Simulation summary

formula & system & method & remark & result \\
\hline
rutile (TiO2) & zinc-on-titanium substitution, charge -2 & r2SCAN meta-GGA & - & Bader charge of O (mean over 2 atoms 2.0 Å from the defect's centre) -1.14 e; Bader charge of O (mean over 4 atoms 2.1 Å from the defect's centre) -1.15 e; Bader charge of Ti (mean over 2 atoms 2.9 Å from the defect's centre) 2.34 e; Bader charge of O (mean over 4 atoms 3.5 Å from the defect's centre) -1.18 e; Bader charge of Ti (mean over 3 atoms 3.5 Å from the defect's centre) 2.33 e \\
the gas-phase dissociative ionization e⁻ + NbCl5(AsH3) → NbCl5⁺ + AsH3 + 2 e⁻ & - & PBE0-D3(BJ)//ωB97X-D3(BJ) & not checked against measurements & thermochemical threshold energy at 0 K 10.51 eV \\
polar orthorhombic (Pca21) HfO2 with Sr on 3.12% of the cation sites and compensating vacancies on 1.56% of the O sites & (111) film at +2% biaxial strain, one quasi-random Hf31SrO63 cell, single domain, axis 1 the long one and 3 along the polarization as counted from fluorite & r2SCAN+rVV10 & not checked against measurements & elastic constant C11 308 GPa; elastic constant C22 374 GPa; elastic constant C33 375 GPa; elastic constant C23 113 GPa; elastic constant C13 83 GPa; elastic constant C12 112 GPa \\
thermal atomic layer deposition of Ru on Ru(0001) from RuH2(PF3)4 and HCOOH, with RuH2(PF3)4 dosed first & doses: 10 Pa for 2 s then 100 Pa for 10 s, with 5 s purges & a mean-field microkinetic model on rev-vdW-DF2 (worse than guessing on published processes) & this model missed its lab check; no growth of Ru; that may be false, as this functional puts deposition too far uphill; not yet steady; a gap in growth may be false, as a full layer can jam in the model & net Ru growth per cycle (200 °C) 0.00 atoms/nm² \\
gas-phase reaction TeBr2 → TeBr + Br & - & a collision-limit estimate on ωB97M(2)//PBE0-D3(BJ) & not checked against measurements; spin-orbit coupling is treated only roughly & log10 of an upper bound on the high-pressure rate constant in s⁻¹ (200 °C) -6.3; log10 of an upper bound on the high-pressure rate constant in s⁻¹ (300 °C) -2.5; log10 of an upper bound on the high-pressure rate constant in s⁻¹ (400 °C) 0.2 \\
bare Cu(111) & reaction RuCp2 → Ru(C5H5)* + C5H5* (dissociative adsorption), 0.88 nm² cell & r2SCAN+rVV10 & the saddle covers only a later part of the step; the saddle covers only part of the step & zero-point correction to the activation barrier (from the adsorbed state) -0.09 eV; zero-point correction to the transition-state energy (relative to the separated reactants) -0.10 eV \\
C vacancy near the interface of SiO2 on 4H-SiC(11-20) & 3.8 Å into the 4H-SiC from interface 2, at a site bonded to 4 Si & TASK & one site in one model; a metastable level in HSE06; a nearby site is lower; a lower state of another sort isn't counted; includes a wider rearrangement of the stack; the same calculation in HSE06 missed its lab check & transition level above valence band of 4H-SiC (+1/0) 0.44 eV \\
pristine Co(0001) & (dimethylamino)trimethylsilane adsorbed, 0.84 nm² cell & RPBE//r2SCAN+rVV10 & not checked against measurements & molecular adsorption energy (negative if bound) 0.67 eV \\